DFT results

According to PBEsol, Al2O3: α-Al2O3 with 1 Hf and 1 Mg added, and 3 Al removed, in charge state −1, structure 9d2044 has an E − E_initial of 1.28 eV. At the HSE level, tetragonal RbLiZnO2 (I-4m2) shows a theoretical lowest direct bandgap of 4.03 eV. According to r²SCAN, Si: silicon with 3 B added and 4 Si removed, in charge state −2, structure 8db2bb has an E − E_initial of -0.26 eV. At the r²SCAN+rVV10 level, orthorhombic AcPt2Sn (Pmma) shows a volume of 23.5 A^3/atom. According to HSE06, with the vacuum from r²SCAN+rVV10, the (0001) surface of rhombohedral ordered ZnPSe1.5S1.5 (R-3) (against: water) has an ionization energy I from DFT-HSE06 of 6.33 eV and a HSE06 electron affinity of 3.83 eV. According to r²SCAN, orthorhombic Sm2O3 (samarium sesquioxide) (Cmc21) has a mean specific surface energy of the Wulff polyhedron of 1.24 J/m², a flatness of the Wulff polyhedron of 1.06 and a formation energy at a particle size of 5 nm of -3.538 eV/atom. According to r²SCAN, hexagonal Li2CaCu3 (P6/mmm) has a ΔH_f of 0.01 eV/atom. At the GGA-PBE level, hexagonal close-packed rhenium shows a ΔH_f of 0.00 eV/atom.